Simulation summary

r²SCAN run on an extra Zr atom in hydrogenated amorphous silicon carbonitride (SiCN:H) with 39% H, mean over cells' lowest sites (remark: not checked against measurements; the glass is a bond-switching model) finished: (+1/+2) level relative to the valence band maximum = 0.79 eV, (0/+1) level relative to the valence band maximum = 1.24 eV
transition-state theory on r2SCAN+rVV10 run on a single In adatom at a B step (with a triangular microfacet) of Al(111) (remark: this method missed its lab check on barriers; only a scale, as the barrier is under 3 kT) finished: single-path rate of terrace migration by hopping at 25 °C = 1.3e+11 s⁻¹, single-path rate of terrace migration by hopping at 100 °C = 2e+11 s⁻¹, single-path rate of terrace migration by hopping at 250 °C = 3.3e+11 s⁻¹, single-path rate of terrace migration by hopping at 400 °C = 4.2e+11 s⁻¹
r²SCAN run on amorphous Ga-Zn oxide (Ga:Zn = 2:1), O atom (bonded to 2 Ga and 1 Zn; 2.81 Å from the defect) at an O vacancy with one H 3.0 Å away (charge -1; as H on metal; the missing O was bonded to 2 Ga and 2 Zn; the metals nearest to the vacant site are Ga at 1.1 Å, Ga at 1.7 Å, Zn at 2.5 Å, Ga at 3.2 Å and Zn at 3.4 Å) (remark: such values missed their lab check; a learned potential made the glass; metals trap two of the electrons; includes a lasting rearrangement of the glass) finished: ¹⁷O QCC (C_Q) = 5.17 MHz, quadrupolar asymmetry = 0.31
r²SCAN run on interstitial O near the interface of amorphous HfO2 on amorphous SiO2, 3.4 Å into the amorphous HfO2 from interface 2, bonded to 2 O at charge +2, bonded to 4 Hf at charge -2, Fermi level at the VBM of amorphous HfO2, against O2 molecules (remark: one site in one model; its depth differs with its charge; not checked against measurements) finished: formation energy of the defect with charge q = +1 = 1.35 eV
rev-vdW-DF2 run on reaction Ru(PhEt)(chd)* → Ru(chd)* + PhEt* on Ru(10-15) precovered with 5.9 CO per nm², 1.69 nm² cell, PhEt: ethylbenzene, chd: 1,3-cyclohexadiene (remark: this method missed its lab check on clean surfaces' barriers; a bond is so stretched that an adsorbate may be little more than its pieces; an adsorbate's ring lies on the surface, and has nearly left its metal) finished: activation energy from the adsorbed reactant = 0.08 eV
HISS run on P vacancy near the interface of coherently strained In₀.₅Ga₀.₅P on GaAs(001), 0.7 Å into the In0.5Ga0.5P from interface 1, at a site bonded to 3 Ga + 1 In, Fermi level at the VBM of GaAs, against black P (remark: one site in one model; includes a wider rearrangement of the stack; not converged with the cell's size; not checked against measurements) finished: formation energy of the defect with charge q = -3 = 7.50 eV
r2SCAN+rVV10 run on (2×1)-reconstructed Si(100) surface with each dimer atom capped by a single H, band of the C-C stretch of CH3 bonded to C (mixed with the C-C stretch of CH bonded to two C; the higher in wavenumber of 2 such; 2 modes per cell) at the reacting site after the step Si-H* + Ir(acac)3 → Si-Ir(acac)2* + Hacac, lateral cell size 1.2 nm² (remark: the product may have lower forms) finished: mean bond length ⟨r⟩ of the stretching bonds = 1.499 Å, Cartesian spring constant between the bonded atoms along the internuclear axis = 19.4 eV/Å², relative contribution of the named vibration to the band = 47 %
r2SCAN+rVV10 run on amorphous Si₃N₄ functionalized with NH₂ (4.3/nm²) and NH (4.3/nm²), etch step (*N)Si(OH)3 + H2O(g) + H2O(g) → *NH + H2O(g) + Si(OH)4(g) (H2O breaking the last Si-N back bond, with a second H2O as the proton's relay; once the site has reacted with 2 H2O), Si site with initial Si-O bond lengths of 1.62, 1.64 and 1.64 Å and Si-N of 1.75 Å, cleavage of the 1.75 Å bond, 1.16 nm² surface cell (remark: not checked against measurements; one patch of a glass that a learned potential made; one site of one small amorphous model; the surface is metastable, as it has a lower form) finished: total adsorption energy of the two co-adsorbed reactants (negative for exothermic adsorption) = -1.33 eV